When MnCu₅Al intermetallic [P4/mmm, #123] is calculated with PBEsol+DMFT (remark: not the ground state), the largest persistent d-electron local moment in the paramagnet is 3.466 μB and the max. d-shell μ_inst is 3.602 μB.
When the manganese boride MnB₄ [Pnnm, #58] (+1.5% [100] uniaxial strain) is calculated with PBEsol+DMFT, the largest persistent d-electron local moment in the paramagnet is 0.428 μB, the max. d-shell μ_inst is 1.797 μB and the quasiparticle mass enhancement factor m*/mb is 1.753.
When Rh₇Co intermetallic [I4/mmm, #139] is calculated with PBEsol+DMFT, the largest persistent d-electron local moment in the paramagnet is 0.996 μB, the max. d-shell μ_inst is 1.734 μB and the quasiparticle mass enhancement factor m*/mb is 1.531.
We ran PBEsol+DMFT on the lanthanum titanium aluminum oxide LaTiAl₂O₆ [P4/mmm, #123] (in the LaYAl₂O₆ lattice) and found that its largest persistent d-electron local moment in the paramagnet is 0.989 μB and its max. d-shell μ_inst is 1.268 μB.
We ran PBEsol+DMFT on TiTa₂Fe₃ intermetallic [P4/mmm, #123] and found that its largest persistent d-electron local moment in the paramagnet is 0.797 μB, its max. d-shell μ_inst is 1.818 μB and its quasiparticle mass enhancement factor m*/mb is 1.836.
We ran PBEsol+DMFT on LaCoSn₆ intermetallic [P4/mmm, #123] (at 0.5 GPa) and found that its largest persistent d-electron local moment in the paramagnet is 0.300 μB, its max. d-shell μ_inst is 1.370 μB and its quasiparticle mass enhancement factor m*/mb is 1.161.
We ran PBEsol+DMFT on the sodium nickel hydride Na₂NiH₄ [I4/mmm, #139] and found that its largest persistent d-electron local moment in the paramagnet is 0.071 μB, its max. d-shell μ_inst is 0.969 μB and its quasiparticle mass enhancement factor m*/mb is 1.201.
When the iron cobalt germanide FeCo₅Ge₂ [I4/mmm, #139] is calculated with PBEsol+DMFT, the largest persistent d-electron local moment in the paramagnet is 2.566 μB and the max. d-shell μ_inst is 2.768 μB.
We ran PBEsol+DMFT on YRuZn₄ intermetallic [F4̄3m, #216] and found that its largest persistent d-electron local moment in the paramagnet is 0.193 μB, its max. d-shell μ_inst is 1.450 μB and its quasiparticle mass enhancement factor m*/mb is 1.151.
When O1-NiO2 [P-3m1] (+0.8% uniaxial strain along [1-100]) is calculated with PBEsol+DMFT, the largest persistent d-electron local moment in the paramagnet is 0.045 μB and the max. d-shell μ_inst is 1.193 μB.
We ran PBEsol+DMFT on TaMnIr₂ intermetallic [Pmmm, #47] (remark: not the ground state) and found that its largest persistent d-electron local moment in the paramagnet is 2.064 μB and its max. d-shell μ_inst is 2.705 μB.
When the manganese osmium silicide MnOsSi₂ [P2₁, #4] (at 6 GPa) is calculated with PBEsol+DMFT, the largest persistent d-electron local moment in the paramagnet is 0.614 μB, the max. d-shell μ_inst is 1.919 μB and the quasiparticle mass enhancement factor m*/mb is 1.537.